Simulation summary

interstitial C at the coincidence interface of IrAl(110) with Ta-terminated WC-type TaN(0001), one solute atom per 1.14 nm², matched at 9:16 surface cells, rotated by 5.9°, TaN strained by -0.4% and -4.2% by DFT-r2SCAN (remark: this method missed its lab check; an idealized interface, with no sites tried inside the TaN; the host has moments that may be an artifact; the conductor would break within itself first) → effect of solute on work of separation, per solute atom, Rice-Wang (positive = cohesion-enhancing, negative = embrittling), TaN-side fracture surface carrying the solute -0.99 eV, change in ideal work of separation per unit area on solute segregation, solute remaining on the TaN surface -0.14 J m-2
interstitial O at the metastable form of the Σ5 (310)[001] symmetric tilt grain boundary in θ-CuAl2, one solute atom per 0.91 nm² by RPBE (remark: not checked against measurements; a lower structure may exist) → effect of solute on work of separation, per solute atom, Rice-Wang (positive = cohesion-enhancing, negative = embrittling), without solute rearrangement to other surface sites -0.14 eV
Co at the Σ7 (0001) twist grain boundary in hcp Ru, one solute atom per 1.33 nm² by DFT-r2SCAN (remark: only its sign was checked against measurements) → Rice-Wang embrittlement energy per solute atom, signed negative for embrittlers and positive for cohesion enhancers, solute at its lowest-energy site on either fracture surface -0.08 eV, change in work of separation per unit area (solute at its most stable site on either fracture surface) -0.01 J m-2
Mo_W at the (112)[1-10] symmetric tilt grain boundary in C11b WSi2, 1 solute atom per 0.82 nm² by DFT-r2SCAN (remark: not checked against measurements) → Rice-Wang embrittlement energy per solute atom, signed negative for embrittlers and positive for cohesion enhancers, solute at its lowest-energy site on either fracture surface -0.02 eV, change in work of separation per unit area (solute at its most stable site on either fracture surface) 0.00 J m-2, free surface segregation energy E_seg (bulk WSi2 substitutional reference, solute in its lowest-energy site on either fracture surface, exothermic negative) -0.04 eV
Al at the fcc Ir Σ9 (114)[1-10] symmetric tilt GB, 1 solute atom per 1.25 nm² by DFT-PBEsol (remark: only its sign in r2SCAN was checked against measurements; the parted cell's thin grains changed as it relaxed) → effect of solute on work of separation, per solute atom, Rice-Wang (positive = cohesion-enhancing, negative = embrittling), without solute rearrangement to other surface sites -0.31 eV
Ta at the Cu(111)/TiN(111) coincidence interface with N-terminated TiN, interfacial solute density of one atom per 0.66 nm², 4:3 surface cells in coincidence at 30°, TiN side strained by -2.4% and -2.4% by DFT-r2SCAN (remark: this method missed its lab check; an idealized interface, with no sites tried inside the TiN; the two sides sheared, so it depends on the coverage) → effect of solute on work of separation, per solute atom, Rice-Wang (positive = cohesion-enhancing, negative = embrittling), TiN-side fracture surface carrying the solute -0.95 eV, change in ideal work of separation per unit area on solute segregation, solute remaining on the TiN surface -0.23 J m-2
oxygen atom occupying an interstitial hole at the Σ3 (111)[1-10] symmetric tilt CSL boundary in CsCl-structure RuAl, 1 solute atom per 0.62 nm² by DFT-r2SCAN (remark: not checked against measurements; the fracture surfaces are metastable) → Rice-Wang embrittlement energy per solute atom, signed negative for embrittlers and positive for cohesion enhancers, solute at its lowest-energy site on either fracture surface -1.33 eV, change in work of separation per unit area (solute at its most stable site on either fracture surface) -0.35 J m-2, fracture-surface segregation energy, lowest over the sites of both surfaces, relative to interstitial solute in bulk RuAl (negative = attractive) -1.95 eV
Nb at the Σ3 (111)[1-10] symmetric tilt grain boundary in bcc Mo, one solute atom per 0.69 nm² by DFT-r2SCAN (remark: only its sign was checked against measurements) → Rice-Wang embrittlement energy per solute atom, signed negative for embrittlers and positive for cohesion enhancers, solute at its lowest-energy site on either fracture surface -0.04 eV, change in work of separation per unit area (solute at its most stable site on either fracture surface) -0.01 J m-2
substitutional S on Si sites at the (101) twin boundary of C54-TiSi2, 1 solute atom per 0.80 nm², axes chosen with a < b < c by DFT-PBEsol (remark: not checked against measurements) → Rice-Wang embrittlement energy per solute atom, signed negative for embrittlers and positive for cohesion enhancers, solute at its lowest-energy site on either fracture surface -1.59 eV
C at the Cu(111)/TaN(0001) coincidence interface with Ta-terminated WC-type TaN, interfacial solute density of one atom per 0.66 nm², 4:3 surface cells in coincidence at 30°, TaN side strained by -0.6% and -0.6% by DFT-r2SCAN (remark: this method missed its lab check; an idealized interface, with no sites tried inside the TaN; the two sides sheared, so it depends on the coverage; the host has moments that may be an artifact; the conductor would break within itself first) → change in ideal work of separation per segregant atom, Rice-Wang thermodynamic model, segregant on the Cu fracture surface (negative if embrittling) 1.74 eV, ΔW_sep (solute on the Cu fracture surface) 0.42 J m-2
Si at the coincidence interface of Rh(111) with Al-terminated α-Al2O3(0001), one solute atom per 0.75 nm², matched at 3:1 surface cells, rotated by 30°, Al2O3 strained by -2.2% and -2.2% by RPBE (remark: the same calculation in r2SCAN missed its lab check; an idealized interface, with no sites tried inside the Al2O3; the cell's two interfaces act on each other across the thin layer) → change in ideal work of separation per segregant atom, Rice-Wang thermodynamic model, segregant on the Rh fracture surface (negative if embrittling) -0.10 eV
silicon at the Σ3 (112)[1-10] symmetric tilt grain boundary in fcc copper, 1 solute atom per 0.63 nm² by DFT-r2SCAN (remark: only its sign was checked against measurements) → Rice-Wang embrittlement energy per solute atom, signed negative for embrittlers and positive for cohesion enhancers, solute at its lowest-energy site on either fracture surface -0.26 eV, change in work of separation per unit area (solute at its most stable site on either fracture surface) -0.07 J m-2
W substituting for Si at the (110) twin boundary in MnP-type NiSi, one solute atom per 0.68 nm² by DFT-r2SCAN (remark: not checked against measurements; the fracture surfaces are metastable) → Rice-Wang embrittlement energy per solute atom, signed negative for embrittlers and positive for cohesion enhancers, solute at its lowest-energy site on either fracture surface -0.13 eV, change in work of separation per unit area (solute at its most stable site on either fracture surface) -0.03 J m-2, free surface segregation energy E_seg (bulk NiSi substitutional reference, solute in its lowest-energy site on either fracture surface, exothermic negative) -1.54 eV
Al-site Ag at the [001] symmetric tilt Σ5 (210) boundary in the L1₂ intermetallic Al3Sc, 1 solute atom per 1.12 nm² by DFT-PBEsol (remark: not checked against measurements) → effect of solute on work of separation, per solute atom, Rice-Wang (positive = cohesion-enhancing, negative = embrittling), without solute rearrangement to other surface sites 0.75 eV
interstitially dissolved O at the [001] symmetric tilt Σ5 (310) boundary in CsCl-type NiAl, 1 solute atom per 0.78 nm² by DFT-r2SCAN (remark: not checked against measurements; the host has moments that may be an artifact) → Rice-Wang embrittlement energy per solute atom, signed negative for embrittlers and positive for cohesion enhancers, solute at its lowest-energy site on either fracture surface -1.34 eV, change in work of separation per unit area (solute at its most stable site on either fracture surface) -0.28 J m-2, fracture-surface segregation energy, lowest over the sites of both surfaces, relative to interstitial solute in bulk NiAl (negative = attractive) -3.44 eV
Hg at the fcc Al Σ7 (321)[-111] symmetric tilt GB, 1 solute atom per 1.19 nm² by RPBE (remark: only its sign in r2SCAN was checked against measurements) → effect of solute on work of separation, per solute atom, Rice-Wang (positive = cohesion-enhancing, negative = embrittling), without solute rearrangement to other surface sites -0.73 eV
substitutional Mn on the Al site at the Σ3 (112)[1-10] symmetric tilt grain boundary of CsCl-type RhAl, 1 solute atom per 0.87 nm² by DFT-r2SCAN (remark: not checked against measurements) → Rice-Wang embrittlement energy per solute atom, signed negative for embrittlers and positive for cohesion enhancers, solute at its lowest-energy site on either fracture surface 0.14 eV, change in work of separation per unit area (solute at its most stable site on either fracture surface) 0.03 J m-2, free surface segregation energy E_seg (bulk RhAl substitutional reference, solute in its lowest-energy site on either fracture surface, exothermic negative) 0.10 eV
S occupying Sc sites at the coincidence-lattice interface of Al3Sc(111) against N-terminated TaN(0001) (WC structure), interfacial solute density of one atom per 0.87 nm², 1:4 surface cells in coincidence at 0°, TaN side strained by -1.6% and -1.6% by DFT-r2SCAN (remark: this method missed its lab check; an idealized interface, with no sites tried inside the TaN; the conductor would break within itself first; the fracture surfaces are metastable) → effect of solute on work of separation, per solute atom, Rice-Wang (positive = cohesion-enhancing, negative = embrittling), Al3Sc-side fracture surface carrying the solute -1.22 eV, change in ideal work of separation per unit area on solute segregation, solute remaining on the Al3Sc surface -0.23 J m-2
B substituting for Si at the coincidence interface of tetragonal MoSi2(110) with β-Si3N4(0001), interfacial solute density of one atom per 0.53 nm², 3:1 surface cells in coincidence at 29.9°, Si3N4 side strained by 3.1% and 2.8% by DFT-r2SCAN (remark: this method missed its lab check; an idealized interface, with no sites tried inside the Si3N4; may not be fully relaxed; the fracture surfaces are metastable) → effect of solute on work of separation, per solute atom, Rice-Wang (positive = cohesion-enhancing, negative = embrittling), MoSi2-side fracture surface carrying the solute 0.35 eV, change in ideal work of separation per unit area on solute segregation, solute remaining on the MoSi2 surface 0.11 J m-2
H segregant at the N-terminated Mo(110)/TiN(111) coincidence interface, interfacial solute density of one atom per 0.98 nm², 14:13 surface cells in coincidence at 0.8°, TiN side strained by 0.2% and -2.7% by DFT-r2SCAN (remark: this method missed its lab check; an idealized interface, with no sites tried inside the TiN; the fracture surfaces are metastable) → change in ideal work of separation per segregant atom, Rice-Wang thermodynamic model, segregant on the Mo fracture surface (negative if embrittling) -0.83 eV, ΔW_sep (solute on the Mo fracture surface) -0.14 J m-2
Al-for-Si substitution at the Σ11 (113)[1-10] symmetric tilt grain boundary in cubic fluorite-type CoSi2, 1 solute atom per 0.94 nm² by DFT-r2SCAN (remark: not checked against measurements; the host has moments that may be an artifact; the fracture surfaces are metastable) → effect of solute on work of separation, per solute atom, Rice-Wang (positive = cohesion-enhancing, negative = embrittling), without solute rearrangement to other surface sites 0.39 eV, change in the Griffith work of interfacial separation due to the solute (solute left at the site where cleavage finds it) 0.07 J m-2, solute segregation energy to the free surface of CoSi2, substitutional bulk reference, no migration to another surface site after cleavage (negative favours segregation) -0.25 eV
carbon interstitial at the coincident-site interface joining the tetragonal polymorph of MoSi2(110) to the N-terminated TiN(111) face, interfacial solute density of one atom per 0.71 nm², 4:9 surface cells in coincidence at 0.1°, TiN side strained by 0.9% and 0.6% by DFT-r2SCAN (remark: this method missed its lab check; an idealized interface, with no sites tried inside the TiN; the fracture surfaces are metastable) → effect of solute on work of separation, per solute atom, Rice-Wang (positive = cohesion-enhancing, negative = embrittling), MoSi2-side fracture surface carrying the solute -0.71 eV, change in ideal work of separation per unit area on solute segregation, solute remaining on the MoSi2 surface -0.16 J m-2
Al substituting for Mo at the (112)[1-10] symmetric tilt grain boundary in C11b MoSi2, one solute atom per 0.82 nm² by RPBE (remark: not checked against measurements) → Rice-Wang embrittlement energy per solute atom, signed negative for embrittlers and positive for cohesion enhancers, solute at its lowest-energy site on either fracture surface -1.76 eV
H-doped Σ5 (210)[001] symmetric tilt grain boundary of bcc W, 1 solute atom per 0.90 nm² by RPBE (remark: only its sign in r2SCAN was checked against measurements) → Rice-Wang embrittlement energy per solute atom, signed negative for embrittlers and positive for cohesion enhancers, solute at its lowest-energy site on either fracture surface -0.88 eV